When AgInSiS4 (I-4, #82) is calculated with GW (G₀W₀@r2SCAN), the calculated electronic band gap is 3.23 eV.
Experiment gives BN (P63/mmc) a band gap of 5.8 eV (hexagonal, direct). We ran HSE06 on BN (P63/mmc, #194) and found that its calculated electronic band gap is 5.62 eV.